amorphous SiO2 with 4.1 OH per nm², band of the symmetric Si-C stretch of CH3 bonded to Si (mixed with the motion of the slab's own bonds; symmetric Si-O stretch of O bonded to two Si; one mode per cell) at the reacting site after the step O-H* + SiMe3(NMe2) → O-SiMe2(NMe2)* + CH4, 1.5 nm² cell; GGA-PBEsol (remark: not checked against measurements; one small patch, and a learned potential made the glass; the product may have lower forms; less sure, as it couples to atoms that were held); integrated IR absorption intensity per cell, polarised along the surface normal: 3.9 km/mol
transformation of Si(OH)3(Ge(SiH3)3) into SiF(OH)3 and GeH(SiH3)3 by reaction with HF under aqueous conditions, undissociated molecules at 1 mol/L in pure water, no explicit solvent; ωB97M-V/SMD//B3LYP-D4 (remark: checked against only a few measurements; the continuum hydrates HF too weakly); G(products) − G(reactants) at 25 °C: -133.4 kJ/mol; electronic energy of reaction: -118.1 kJ/mol
clean RuAl(110), Ru atom (bonded to 4 C, and to 2 Ru and 2 Al of the surface) of intact adsorbed (benzene)(1,3-cyclohexadiene)ruthenium, coverage 1.00 per nm²; PBEsol ΔSCF on r2SCAN+rVV10 geometries (remark: not checked against measurements; partly dissociated, with a bond stretched by over 18%; at best metastable, as a reacted form is lower; less sure for a transition metal in a compound); core-level Ru 3d5/2 binding-energy shift (relative to Ru bonded to 10 C in gaseous Ru(C6H6)(chd), after adding the adsorbate-free surface's work function): -1.11 eV
aqueous cleavage of the Si-N bond of Si(OPO(OH)2)(OH)2-NHSiH3 (a cluster model of nitride in phosphoric acid) by HF2⁻ with NH4⁺, 3 further explicit waters, etchant at 1 mol/L, its parts already together, associative path; ωB97M-V/SMD//B3LYP-D4 (remark: this method missed its lab check); reactant complex (RC) electronic energy relative to infinitely separated reactants: -72.4 kJ/mol; E_elec rel. to isolated reactants (TS1, Si-F formation/H transfer): -65.2 kJ/mol; E_el(adduct intermediate) − E_el(separated reactants): -125.4 kJ/mol; TS2 electronic energy (Si-N bond breaks, vs. free reactants): -102.1 kJ/mol; electronic energy ΔE of the product complex referenced to the free reactants: -174.7 kJ/mol
hexagonal La2O3, substitutional zinc on the lanthanum site, charge 0, spin 1/2, about Cs symmetry, nucleus: La with 7 O at 2.34 to 2.80 Å, 2.8 Å from the atom with the most spin, mean of 2 alike; PBEsol on HSE06 geometries (remark: a lower, rearranged state exists); net spin within the atom's Voronoi cell: -0.005 electrons
bare W(110) surface, C atom (bonded to O and W, and to 3 W of the surface; C-O 1.38 Å, C-W 2.59 Å, C-surface W 2.02 to 2.29 Å; one of 2 alike) of intact adsorbed W(CO)6, coverage 0.88 per nm²; r2SCAN ΔSCF on r2SCAN+rVV10 geometries (remark: its lab check passed, but had no case like this; partly dissociated, with a bond stretched by over 18%; at best metastable, as a reacted form is lower); C 1s binding energy (referenced to the Fermi level, calibrated to one measured line): 284.30 eV
monoclinic ZrO2 [P21/c], N on O's site next to Ta on Zr's site, charge +1, spin 1/2, on the O site with 3 Zr at a mean 2.09 Å, about C1 symmetry, nucleus: O with 3 Zr at 2.03 to 2.18 Å, 2.81 Å from the atom with the most spin; r2SCAN on HSE06 geometries (remark: this charge is never the stable one); C_Q(¹⁷O): -0.79 MHz; net spin within the atom's Voronoi cell: 0.032 electrons
MnCl2(10-14), reaction Mn* + 2 Cl* + H(Me2amd)(g) → Mn vacancy + MnCl(Me2amd)(g) + HCl(g) (Me2amd = N,N'-dimethylacetamidinate) at a top Mn atom (originally bonded to 5 Cl), 1.58 nm² cell; r2SCAN+rVV10 (remark: this method missed its lab check on which materials etch); ΔE_overall per atom removed: 3.19 eV
In-Zn-O in the amorphous phase (In:Zn at. ratio 2:1), O atom (bonded to 3 In and 1 Zn; 3.23 Å from the defect) at an O vacancy (charge +2; the missing O was bonded to 1 In and 3 Zn; nearest metals Zn at 1.8 Å, Zn at 2.0 Å, In at 2.7 Å, Zn at 2.7 Å and In at 3.3 Å); LAK on r2SCAN geometries (remark: such values missed their lab check; a learned potential made the glass); C_Q(¹⁷O): -2.62 MHz
non-crystalline InGaZnO4 formed by cooling at 270 kelvin per picosecond, In atom (bonded to 6 O; 3.73 Å from the defect) at an O vacancy holding one H (charge -1; as H on metal; the missing O was bonded to 1 In, 1 Ga and 2 Zn; nearest metals Ga at 1.7 Å, Zn at 1.9 Å, In at 2.1 Å, Zn at 2.2 Å and Zn at 3.4 Å); LAK on r2SCAN geometries (remark: such values missed their lab check, which had only other elements; a learned potential made the glass; metals trap two of the electrons, and in HSE06 such forms are almost never as stable as charge +1); indium-115 quadrupolar coupling C_Q: -120 MHz
ordered AlSb0.5As0.5 [P-4m2, No. 115], substitutional oxygen on the arsenic site, an ordered alloy; r2SCAN+rVV10 with HSE06 band edges (remark: this method missed its lab check on levels); ZPL (h⁺ capture at q = -1): 0.67 eV; relaxation energy E_rel (hole capture, initial charge -1): 0.37 eV; avg. phonon energy (h⁺ capture at q = -1): 17 meV; lower-bound estimate of the Huang–Rhys parameter S for hole trapping in charge state -1: 21.8; classical energy barrier for hole capture by multiphonon emission at charge -1: 0.06 eV
C2H5(a) → CH3(a) + CH2(a) at the Al-terminated Ni2Al3(10-11) surface; rev-vdW-DF2; transition-state C–C bond length for the bond being broken: 2.23 Å; ν_imag of the transition state (magnitude, slab frozen): 473 cm⁻¹; net charge on the adsorbate at the saddle point (Bader partitioning): -1.23 e; ΔE_ZPE‡ for the forward reaction: -0.12 eV